DFT results

Crystal; Symmetry; Case; Method; Remark; Result
Al2Ga3Sc3N8; #35; -; r2SCAN; -; "cell parameter a 6.507 angstrom; length of lattice vector b 6.522 angstrom; lattice parameter c 9.213 angstrom"
ScZr4Se8; R-3m; neutral Sc interstitial, 26-atom cell; r²SCAN+SOC; -; density of states N(E) averaged over approximately EF ± 0.4 eV 0.477 states/eV per atom
Ga2Cu2STe3; #5; -; LDA; -; "calculated largest spacing between adjacent energy levels near the Fermi level 0.274 eV; calculated occupied-unoccupied gap 0.274 eV"
TiZrSe4; #10; point defect Ru_{Ti}, 1 in 4; PBEsol; doubtful: it includes the strain energy of another functional's geometry; substitution energy 3.1 eV
Sn2ZnY; -; film, in (100) orientation,, about 9 Å thick, with Si for the outermost Sn; r2SCAN; -; density of states N(E) averaged over approximately EF ± 0.2 eV 0.389 states/eV per atom
Hf2Zr3S7Se3; Cm; sheet, 2 layers; r²SCAN+D3(BJ); -; cleaving energy 0.4 J m⁻²
ScSr2SbO6; -; film, in (010) orientation,, about 11 Å thick, with Se for the outermost O; r2SCAN; -; E_vac − E_CBM 5.2 eV
Ag5ZrMg4; #123; -; AM05; -; density of states N(E) averaged over approximately EF ± 0.2 eV 0.471 states/eV per atom